Nb3S4 [P-3m1] by HSE06+D3(BJ) → electronic DOS in a window of about ±0.2 eV centered on the Fermi energy 0.228 states/eV per atom
Pt5Ag6, thin (100)-oriented layer, about 9 Å thick ({211} on the underlying cubic axes), with Ni for the outermost Pt by vdW-DF-cx → electronic DOS in a window of about ±0.2 eV centered on the Fermi energy 1.038 states/eV per atom, spin polarization ratio near the Fermi energy -52.09 %, largest on-site spin moment 0.596 μB
IrPtGe2 [#11] by BEEF-vdW → electronic DOS in a window of about ±0.2 eV centered on the Fermi energy 0.167 states/eV per atom
ScNi [#221], (110) surface plane, 4.4 Å film by DFT (PBEsol) → electronic DOS in a window of about ±0.2 eV centered on the Fermi energy 0.780 states/eV per atom
RbMnSe2 [#119] by DFT-LDA → electronic DOS in a window of about ±0.2 eV centered on the Fermi energy 0.474 states/eV per atom, average vF 3.061 10⁵ m/s, spin polarization ratio near the Fermi energy 94.74 %, largest on-site spin moment 3.548 μB
V3WCr [C2/m], (001) surface, 17.5 Å film by r2SCAN+rVV10 → electronic DOS in a window of about ±0.2 eV centered on the Fermi energy 0.959 states/eV per atom
Fe6Co [#148] by r2SCAN meta-GGA → electronic DOS in a window of about ±0.2 eV centered on the Fermi energy 0.561 states/eV per atom, spin polarization ratio near the Fermi energy -52.82 %, largest on-site spin moment 2.598 μB
InSb2Se [#160], isolated sheet, 1 layer by r2SCAN+D3(BJ) → electronic DOS in a window of about ±0.2 eV centered on the Fermi energy 0.573 states/eV per atom
Ni5SnAs2 [Immm], (001) surface, 11.1 Å film by MS-PBEl → electronic DOS in a window of about ±0.2 eV centered on the Fermi energy 0.629 states/eV per atom
TiMoSi [#62], (001) surface plane, 12.0 Å film by HISS → electronic DOS in a window of about ±0.2 eV centered on the Fermi energy 0.496 states/eV per atom
Mg2NiSi [#194] by DFT-LDA → electronic DOS in a window of about ±0.2 eV centered on the Fermi energy 0.353 states/eV per atom
PdIn2 [#70], (010) surface plane, 7.4 Å film by WC → electronic DOS in a window of about ±0.2 eV centered on the Fermi energy 0.439 states/eV per atom
Sr2PdCuAs4, thin (110)-oriented layer, about 8 Å thick (on the ordered crystal's own axes) by DFT (PBEsol) → electronic DOS in a window of about ±0.2 eV centered on the Fermi energy 0.448 states/eV per atom
Ti5ZnGa2 [#139], (100) surface plane, 9.9 Å film by DFT (PBEsol) → electronic DOS in a window of about ±0.2 eV centered on the Fermi energy 1.175 states/eV per atom
ScPtAg [P4/nmm], (100) surface, 8.7 Å film by TM (remark: doubtful) → electronic DOS in a window of about ±0.2 eV centered on the Fermi energy 0.538 states/eV per atom
Au5Ag2Al [Pbam], (100) surface, 11.2 Å film by HSE06 hybrid DFT (remark: doubtful) → electronic DOS in a window of about ±0.2 eV centered on the Fermi energy 0.224 states/eV per atom
TaW6, thin (10-10)-oriented layer, about 10 Å thick ({541} on the underlying cubic axes) by HSE06 hybrid DFT → electronic DOS in a window of about ±0.2 eV centered on the Fermi energy 0.466 states/eV per atom
La3Cu2Zn7 [#12], (100) surface plane, 4.4 Å film by DFT (PBEsol) → electronic DOS in a window of about ±0.2 eV centered on the Fermi energy 1.039 states/eV per atom
SrPd5Bi2, thin (001)-oriented layer, about 12 Å thick (on the ordered crystal's own axes), with Sb for the outermost Bi by AM05 → electronic DOS in a window of about ±0.2 eV centered on the Fermi energy 0.721 states/eV per atom
La2Rh2In3 [#12], (100) surface plane, 9.4 Å film by r2SCAN meta-GGA → electronic DOS in a window of about ±0.2 eV centered on the Fermi energy 0.720 states/eV per atom
Pt3Pd2Cu [#164], (10-10) surface plane, 7.1 Å film by DFT-LDA → electronic DOS in a window of about ±0.2 eV centered on the Fermi energy 1.561 states/eV per atom
Pd2AgSb [Fm-3m], (110) surface, 11.4 Å film by r2SCAN meta-GGA → electronic DOS in a window of about ±0.2 eV centered on the Fermi energy 0.496 states/eV per atom
V8Co [#139], (110) surface plane, 18.5 Å film by HSE06 hybrid DFT → electronic DOS in a window of about ±0.2 eV centered on the Fermi energy 0.736 states/eV per atom
Y2PdAuAl4 [#38], (010) surface plane, 10.9 Å film by DFT (PBEsol) → electronic DOS in a window of about ±0.2 eV centered on the Fermi energy 0.432 states/eV per atom
V3Ru3Ga2 [#160], (11-20) surface plane, 6.3 Å film by DFT (PBEsol) → electronic DOS in a window of about ±0.2 eV centered on the Fermi energy 0.934 states/eV per atom
TiPdIn [#189] by HSE06 hybrid DFT → electronic DOS in a window of about ±0.2 eV centered on the Fermi energy 0.255 states/eV per atom, spin polarization ratio near the Fermi energy 14.99 %, largest on-site spin moment 0.677 μB
La2Ni3Ge [#187], (11-20) surface plane, 4.1 Å film by DFT (PBEsol) → electronic DOS in a window of about ±0.2 eV centered on the Fermi energy 0.883 states/eV per atom
SrPdZnGe2 [#119], (100) surface plane, 8.5 Å film by OFR2 (remark: doubtful) → electronic DOS in a window of about ±0.2 eV centered on the Fermi energy 0.432 states/eV per atom
Mg4GaSn5 [#123], (110) surface plane, 9.4 Å film by DFT (PBEsol) (remark: doubtful) → electronic DOS in a window of about ±0.2 eV centered on the Fermi energy 0.344 states/eV per atom
Cu2ZrTe3 [C2/m], (001) surface, 7.1 Å film by r2SCAN meta-GGA → electronic DOS in a window of about ±0.2 eV centered on the Fermi energy 0.095 states/eV per atom
BaPtAuBi2 [#11], (100) surface plane, 10.0 Å film by DFT (PBEsol) → electronic DOS in a window of about ±0.2 eV centered on the Fermi energy 0.497 states/eV per atom
RuI3 [R-3], sheet, 3 layers by r2SCAN+rVV10 → electronic DOS in a window of about ±0.2 eV centered on the Fermi energy 1.086 states/eV per atom